1. the aqueous cleavage of the B-O bond of B(OH)2-OSi(OH)3 (a cluster model of borosilicate glass) by HF, no further explicit waters, etchant at 1 mol/L, associative path: PBE0-D3(BJ)/SMD//B3LYP-D4 (remark: this method missed its lab check) Gibbs energy of the reactant complex relative to the separated reactants (25 °C) 3.7 kJ/mol, Gibbs energy of the first intermediate relative to the separated reactants (adduct, 25 °C) 72.5 kJ/mol, Gibbs energy of the second transition state relative to the separated reactants (H transfer, 25 °C) 88.1 kJ/mol, Gibbs energy of the second intermediate relative to the separated reactants (adduct, 25 °C) 6.3 kJ/mol, Gibbs energy of the third transition state relative to the separated reactants (B-O breaks and H transfer, 25 °C) 97.7 kJ/mol, Gibbs energy of the product complex relative to the separated reactants (25 °C) -9.0 kJ/mol
2. aqueous cleavage of the Ge-Ge bond of Ge(OGeH3)2(GeH3)-GeH3 (a cluster model of germanium under its native oxide) by F⁻, direct reaction in 1 M etchant without forming an adduct, 3 extra explicit solvent waters: PBE0-D3(BJ)/SMD//B3LYP-D4 (remark: this method missed its lab check) Gibbs energy of the reactant complex relative to the separated reactants (25 °C) 36.0 kJ/mol, Gibbs energy of the first intermediate relative to the separated reactants (with the bond broken and a new group on the center, 25 °C) 108.8 kJ/mol, Gibbs energy of the second intermediate relative to the separated reactants (with the bond broken and a new group on the center, 25 °C) 121.9 kJ/mol, Gibbs energy of the third transition state relative to the separated reactants (H transfer, 25 °C) 126.0 kJ/mol, Gibbs energy of the product complex relative to the separated reactants (25 °C) 47.2 kJ/mol
3. acidic Si–O hydrolysis (cluster: Si(CH3)(OH)2-OSiH3, model for: low-k SiCOH, etchant: aq. H3O⁺), with 1 more explicit water and 1 M etchant, adduct-forming associative path: ωB97M-V/C-PCM//B3LYP-D4 (remark: this method missed its lab check; with so few waters the separated reactants lie too high, so the etchant seems too reactive) Gibbs energy of the reactant complex relative to the separated reactants (25 °C) 18.1 kJ/mol, Gibbs energy of the first transition state relative to the separated reactants (Si-O forms and H transfer, 25 °C) 62.4 kJ/mol, Gibbs energy of the intermediate relative to the separated reactants (adduct, 25 °C) 63.7 kJ/mol, Gibbs energy of the second transition state relative to the separated reactants (Si-O breaks and H transfer, 25 °C) 66.9 kJ/mol, Gibbs energy of the product complex relative to the separated reactants (25 °C) 38.9 kJ/mol
4. the aqueous oxidation of the Ge-Si bond of GeH(OH)2-SiH3 (a cluster model of SiGe) by H2SO5, 3 further explicit waters, etchant at 1 mol/L, its parts already together, multistep oxidation: ωB97M-V/SMD//B3LYP-D4 (remark: this method missed its lab check) Gibbs energy of the reactant complex relative to the separated reactants (25 °C) 3.3 kJ/mol, Gibbs energy of the first transition state relative to the separated reactants (Si-O forms and 2 H transfers, 25 °C) 73.6 kJ/mol, Gibbs energy of the first intermediate relative to the separated reactants (with the bond whole, 25 °C) 72.0 kJ/mol, Gibbs energy of the second transition state relative to the separated reactants (Ge-Si breaks and H transfer, 25 °C) 77.5 kJ/mol, Gibbs energy of the second intermediate relative to the separated reactants (with the bond broken and nothing in its place, 25 °C) 0.8 kJ/mol, Gibbs energy of the third transition state relative to the separated reactants (Ge-O forms, O-O breaks and 3 H transfers, 25 °C) 48.0 kJ/mol
5. cleavage of the Sc–O bond by H3PO4 in water for the ScCl2(H2O)-OSc(OH)2(H2O) cluster model of Sc2O3, 3 added explicit waters, c(etchant) = 1 mol/L, via initial addition of the new group to the metal: r²SCAN-D4/SMD//B3LYP-D4 (remark: this method missed its lab check; includes the metal's uptake of water; the metal may hold too few waters; forms with a further bridge, which can be much lower, were left out) Gibbs energy of the reactant complex relative to the separated reactants (25 °C) -110.4 kJ/mol, Gibbs energy of the first transition state relative to the separated reactants (Sc-O forms, 25 °C) -99.4 kJ/mol, Gibbs energy of the first intermediate relative to the separated reactants (with the bond whole and a new group other than water on the metal, 25 °C) -153.2 kJ/mol, Gibbs energy of the second intermediate relative to the separated reactants (with the bond whole and a new group other than water on the metal, 25 °C) -126.2 kJ/mol, Gibbs energy of the third transition state relative to the separated reactants (Sc-O breaks, 25 °C) -116.0 kJ/mol, Gibbs energy of the product complex relative to the separated reactants (25 °C) -132.3 kJ/mol
6. cleavage of the SiH(OH)-Si back bond (the Si-Si bond) by aqueous F⁻ and NH4⁺ on an edge of a ten-atom Si cluster capped with H, representing a Si(100) face, associative reaction path, 1 M etchant as a preformed complex, 3 added explicit waters: LC-ωPBE-D3(BJ)/SMD//B3LYP-D4 (remark: this method missed its lab check) Gibbs energy of the reactant complex relative to the separated reactants (25 °C) 14.7 kJ/mol, Gibbs energy of the first transition state relative to the separated reactants (Si-F forms, 25 °C) 49.6 kJ/mol, Gibbs energy of the first intermediate relative to the separated reactants (adduct, 25 °C) 37.0 kJ/mol, Gibbs energy of the second transition state relative to the separated reactants (Si-Si breaks, 25 °C) 68.0 kJ/mol, Gibbs energy of the second intermediate relative to the separated reactants (with the bond broken and a new group on the center, 25 °C) 58.7 kJ/mol, Gibbs energy of the third transition state relative to the separated reactants (H transfer, 25 °C) 60.2 kJ/mol
7. aqueous cleavage of the Zn-O bond of Zn(OH)(H2O)2-OIn(OH)2(H2O) (a cluster model of an oxide of In, Ga, Zn or Sn, such as IGZO or ITO) by HF with H3O⁺, pathway with the new ligand coordinating to the metal first, 3 additional explicit waters, preformed etchant complex at 1 mol/L: r²SCAN-D4/SMD//B3LYP-D4 (remark: this method missed its lab check; includes the metal's uptake of water; the metal may hold too few waters; forms with a further bridge, which can be much lower, were left out) Gibbs energy of the reactant complex relative to the separated reactants (25 °C) -103.5 kJ/mol, Gibbs energy of the first transition state relative to the separated reactants (Zn-F forms, 25 °C) -97.3 kJ/mol, Gibbs energy of the second transition state relative to the separated reactants (Zn-O breaks, 25 °C) -82.1 kJ/mol, Gibbs energy of the product complex relative to the separated reactants (25 °C) -96.6 kJ/mol
8. the aqueous cleavage of the Si-O bond of Si(NH2)(OH)2-OSiH3 (a cluster model of silicon oxynitride) by OH⁻ with N(CH3)4⁺, 3 further explicit waters, etchant at 1 mol/L, its parts already together, associative path: ωB97M-V/SMD//B3LYP-D4 (remark: this method missed its lab check) Gibbs energy of the reactant complex relative to the separated reactants (25 °C) -14.5 kJ/mol, Gibbs energy of the first transition state relative to the separated reactants (Si-O forms, 25 °C) 36.1 kJ/mol, Gibbs energy of the first intermediate relative to the separated reactants (adduct, 25 °C) 2.8 kJ/mol, Gibbs energy of the second transition state relative to the separated reactants (H transfer, 25 °C) 16.2 kJ/mol, Gibbs energy of the second intermediate relative to the separated reactants (adduct, 25 °C) -3.6 kJ/mol, Gibbs energy of the third intermediate relative to the separated reactants (adduct, 25 °C) -14.1 kJ/mol